Computed values

| compound | space group | system | theory | result |
|---|---|---|---|---|
| trigonal Ba2N2O12Si6Sr | No. 143 | pressurized to 12 GPa | MACE-MPA-0 (machine-learned potential) | cell volume per atom 12.3 A^3/atom |
| rhombohedral ILuPTl | No. 160 | -1.2% isotropic strain within the (0001) plane | PBE+D3(BJ) | cell volume per atom 29.5 A^3/atom |
| orthorhombic CN2NbTaV | No. 38 | +3% isotropic strain within the (010) plane | LDA | electronic DOS in a window of about ±0.4 eV centered on the Fermi energy 0.307 states/eV per atom |
| orthorhombic MoSe8W3 | No. 25 | pressurized to 3 GPa | SevenNet-l3i5+D3(BJ) (machine-learned potential) | cell volume per atom 18.9 A^3/atom |